Calculated properties

the reaction cyclo[C(CC)CCC(CH2)CHCH]* → cyclo[C(CC)CCC(CH)CHCH]* + H* on Ru(10-15); optB88-vdW//rev-vdW-DF2 (remark: not checked against measurements); reaction energy E_rxn, non-interacting separate adsorbates 0.34 eV